Calculated properties

## Mg₉In₂Al (P4/mmm, tetragonal), Ca at the Mg position (Ca_Mg) (site 1 of 4), 1/36 substitution
DFT (r2SCAN) results
density of electronic states g(E) within roughly 0.4 eV on either side of the Fermi level: 0.392 states/eV per atom